Computed values

PdNiP [P-62m] was studied in hybrid DFT (HSE06), where its near-Fermi-level density of states (DOS, window half-width ≈ 0.2 eV) equals 0.328 states/eV per atom.

Within DFT (r2SCAN), C4HfTi3 [Cmmm] (at the lattice parameters of NbTi3C4) is found to have a near-Fermi-level density of states (DOS, window half-width ≈ 0.2 eV) of 0.127 states/eV per atom.

ReS3SeSn [P3m1] was studied in vdW-DF3-opt1, where its near-Fermi-level density of states (DOS, window half-width ≈ 0.2 eV) equals 0.428 states/eV per atom.

VZrCN [R-3m] (on the lattice of VTiCN) was studied in DFT-PBEsol, where its near-Fermi-level density of states (DOS, window half-width ≈ 0.2 eV) equals 0.379 states/eV per atom.

Within BEEF-vdW, C3GePb3Sn [Amm2] is found to have a near-Fermi-level density of states (DOS, window half-width ≈ 0.2 eV) of 0.215 states/eV per atom.

Ti3Co2Ir3 [P-62m] (-1.2% uniaxial strain along [0001]) was studied in AM05, where its near-Fermi-level density of states (DOS, window half-width ≈ 0.2 eV) equals 0.977 states/eV per atom.

BaCaFeO5Sr [Imm2] was studied in optB86b-vdW, where its near-Fermi-level density of states (DOS, window half-width ≈ 0.2 eV) equals 0.423 states/eV per atom, its spin polarisation in the vicinity of the Fermi level equals -88.95 % and its largest single-site spin moment (m_max) equals 2.308 μ_B.

Within AM05, NiCu [Pm-3m] is found to have a near-Fermi-level density of states (DOS, window half-width ≈ 0.2 eV) of 1.570 states/eV per atom, an average electron speed at the Fermi level of 1.898 10⁵ m/s, a spin polarisation in the vicinity of the Fermi level of -49.50 % and a largest single-site spin moment (m_max) of 0.206 μ_B.

SrIn4AgPd2 [Immm] was studied in SG4, where its near-Fermi-level density of states (DOS, window half-width ≈ 0.2 eV) equals 0.360 states/eV per atom.

MoTi2Zn [P4/mmm] was studied in DFT (LDA), where its near-Fermi-level density of states (DOS, window half-width ≈ 0.2 eV) equals 0.932 states/eV per atom and its average electron speed at the Fermi level equals 3.332 10⁵ m/s.

Within WC, NbPt2 [P6/mmm] (P = 12 GPa) is found to have a near-Fermi-level density of states (DOS, window half-width ≈ 0.2 eV) of 1.157 states/eV per atom and an average electron speed at the Fermi level of 4.348 10⁵ m/s.

Within HSE12, Ga2InSi [Pmmm] (remark: doubtful: the k-mesh, or the interpolation on it, may be too coarse) is found to have a near-Fermi-level density of states (DOS, window half-width ≈ 0.2 eV) of 0.364 states/eV per atom and an average electron speed at the Fermi level of 9.681 10⁵ m/s.

Within HSEsol+SOC, InSnSb [P3m1] (+1.5% uniaxial strain along [0001], other dimensions held) is found to have a near-Fermi-level density of states (DOS, window half-width ≈ 0.2 eV) of 0.303 states/eV per atom, an average electron speed at the Fermi level of 10.45 10⁵ m/s, a ΔE vs. the undeformed cell of 1.210 meV atom⁻¹ and an axial stress under uniaxial loading (tensile positive) of 0.884 GPa.

Within DFT (r2SCAN), MgRhRuSi [F-43m] is found to have a near-Fermi-level density of states (DOS, window half-width ≈ 0.2 eV) of 0.268 states/eV per atom, an average electron speed at the Fermi level of 8.475 10⁵ m/s, an unscreened plasma energy averaged over polarisation directions of 6.290 eV and an orientationally averaged ρλ figure of merit of 10.88 10⁻¹⁶ Ω m².

MoS5SeTi2 [P3m1] was studied in r2SCAN+rVV10, where its near-Fermi-level density of states (DOS, window half-width ≈ 0.2 eV) equals 0.269 states/eV per atom.

Within DFT-PBEsol, InPd2Sn [P4/mmm] is found to have a near-Fermi-level density of states (DOS, window half-width ≈ 0.2 eV) of 0.314 states/eV per atom, a Hill shear modulus of 27.85 GPa, a Young's modulus (Voigt–Reuss–Hill average) of 77.96 GPa, a C11 of 154.8 GPa, a C12 of 119.4 GPa and a C13 of 115.7 GPa.

RuY3Zn2 [P4/mmm] was studied in DFT-PBEsol, where its near-Fermi-level density of states (DOS, window half-width ≈ 0.2 eV) equals 0.806 states/eV per atom, its Hill shear modulus equals 36.54 GPa, its Young's modulus (Voigt–Reuss–Hill average) equals 95.19 GPa, its C11 equals 131.5 GPa, its C12 equals 63.39 GPa and its C13 equals 59.93 GPa.

Cu7Ge [Fm-3m] (+2.25% [110]/[001] shear strain) was studied in hybrid DFT (HSE06), where its near-Fermi-level density of states (DOS, window half-width ≈ 0.2 eV) equals 0.234 states/eV per atom, its ΔE vs. the undeformed cell equals 1.564 meV atom⁻¹ and its stress in shear equals 1.742 GPa.

In experiments on unstrained Co2MnSi (Heusler, Fm-3m), the ordered moment is 3.57 μB (for Mn). Within DFT (r2SCAN), L21 Co2MnSi (+1% (001) biaxial strain, out-of-plane dimension fixed) is found to have a near-Fermi-level density of states (DOS, window half-width ≈ 0.2 eV) of 0.288 states/eV per atom, an average electron speed at the Fermi level of 5.528 10⁵ m/s, a spin polarisation in the vicinity of the Fermi level of 97.77 %, a largest single-site spin moment (m_max) of 3.179 μ_B, a ΔE vs. the undeformed cell of 3.461 meV atom⁻¹ and a mean in-plane normal stress in the tension-positive convention of 4.988 GPa.

Within MS-PBEl, Cu2GaLaTi [I-4m2] (at the lattice parameters of LaTiIr2Ga) is found to have a near-Fermi-level density of states (DOS, window half-width ≈ 0.2 eV) of 0.862 states/eV per atom.

CuO4Sn3 [Amm2] was studied in HLE17, where its near-Fermi-level density of states (DOS, window half-width ≈ 0.2 eV) equals 0.286 states/eV per atom.

Zr2Pd3Ag [P4mm] was studied in rev-vdW-DF2, where its near-Fermi-level density of states (DOS, window half-width ≈ 0.2 eV) equals 0.372 states/eV per atom.

N4Ta2VZr [P4mm] was studied in r2SCAN+rVV10 (remark: not the ground state; doubtful), where its near-Fermi-level density of states (DOS, window half-width ≈ 0.2 eV) equals 0.491 states/eV per atom.

TiMoGe4 [Cmmm] was studied in hybrid DFT (HSE06), where its near-Fermi-level density of states (DOS, window half-width ≈ 0.2 eV) equals 0.321 states/eV per atom.